crystal; case; theory; spin density integrated over the atom's Voronoi cell [electrons]
diamond cubic Si; Ti in an interstitial position (Tiᵢ), charge +1, spin 3/2, about Td symmetry, nucleus: Si with 4 Si at 2.35 to 2.36 Å, 5.95 Å from the atom with the most spin, mean of 12 alike; PBEsol on HSE06 geometries; 0.008
4H-SiC; Cl-on-C substitution paired with a vacancy on the C sublattice (Cl_{C}–V_{C}), 4H polytype, charge +2, spin 1/2, on the quasi-cubic site of C and the quasi-cubic site of C, about C1 symmetry, nucleus: Si with 3 C at 1.87 to 1.90 Å and 1 Si at 2.65 Å, with the most spin; r2SCAN on HSE06 geometries; 0.246